First-principles data

- Ta$_4$Ru$_3$Al in P4/mmm: PET-OMAD-S (machine-learned potential) elastic constant C$_{44}$ 92.89 GPa, Poisson's ratio (Voigt–Reuss–Hill average) 0.330, polycrystalline longitudinal elastic wave velocity v$_l$ 4.819 km s⁻¹, polycrystalline shear wave velocity 2.430 km s⁻¹, Debye temperature derived from elastic moduli 323.5 K
- CaBe$_2$PAs in I4mm: HSE calculated bandgap energy 1.28 eV
- 3R-WS2 in R3m: r²SCAN+D3(BJ) calculated lowest direct band-gap energy E$_{dir}$ 1.965 eV [lab value: smallest direct gap = 2.06 eV (3R, 77 K, A exciton transition energy, exciton binding not added)]
- Ti2GaN in R-3m: PET-OMat-S (machine-learned potential) heat of formation -1.20 eV/atom